{"formula": "Ga2AgLa", "sg": "No. 166", "xc": "HSE12s", "lowest optical phonon at the zone centre (negative if imaginary) [cm⁻¹]": 83.15}